First-principles data

HfO2 in Pca21, +2% uniaxial strain along [100] by DFT-PBEsol (remark: doubtful) → me* 1.51 m0